ωB97X-D3(BJ) gives gaseous OsS⁺ (sextet, cation of: osmium monosulfide) (remark: a ground state's spin is unsure) a net atomic charge of osmium in the Hirshfeld scheme of 0.85 e, a net atomic charge of sulfur in the Hirshfeld scheme of 0.15 e, a net Hirshfeld spin population at the Os site of 3.85 and a net Hirshfeld spin population at the S site of 1.15.